With PET-OMat-S (machine-learned potential), we obtain for Ga3AlAs2Bi2 in P3m1, No. 156 an average volume per atom of 28 Å3/atom.
Calculations on GaIn2P3 in Cmc21, No. 36 with DFT (PBEsol) yield an average volume per atom of 24 Å3/atom.
Calculations on GaZn2Zr2Ge in P-6m2, No. 187 with DFT (r2SCAN) yield an average volume per atom of 17 Å3/atom.
Calculations on ZnMgSe2 in P-4m2, No. 115 (P = 2 GPa) with WC yield an average volume per atom of 23 Å3/atom.
With DFT (r2SCAN), we obtain for AuCuBa4 in P2/m, No. 10 an average volume per atom of 41 Å3/atom.
Calculations on MgNb2Sc in P4/mmm, No. 123 with optB86b-vdW yield an average volume per atom of 19 Å3/atom.
With MACE-MPA-0 (machine-learned potential), we obtain for InScY2N4 in P4/mmm, No. 123 an average volume per atom of 14 Å3/atom.
Calculations on V5TiSb2 in P-4m2, No. 115 with r²SCAN+SOC yield an average volume per atom of 15 Å3/atom.
With DFT (r2SCAN), we obtain for AlV2C MAX phase an average volume per atom of 12 Å3/atom.
Calculations on CsK2Cu3As2 in R-3m with PBEsol+D3 yield an average volume per atom of 24 Å3/atom.
Calculations on MgCd2HgS4 in Pm (-2.4% uniaxial strain along [001]) with MS-PBEl yield an average volume per atom of 25 Å3/atom.
With hybrid DFT (HSE06), we obtain for Nb2WZrN4 in P3m1, No. 156 an average volume per atom of 11 Å3/atom.